First-principles data

| compound | space group | system | functional | remark | result |
|---|---|---|---|---|---|
| spinel Y2CdS4 | Fd-3m | at 1 GPa | r2SCAN+D3(BJ)-ATM | - | hole conductivity effective mass (directional harmonic mean) 0.559 m0 |
| ordered Zr$_{0.25}$Hf$_{0.75}$O$_{2}$ | Cm | - | SevenNet-l3i5 (machine-learned potential) | without LO-TO splitting | highest phonon wavenumber at q = 0 (without LO–TO splitting) 821 cm-1 |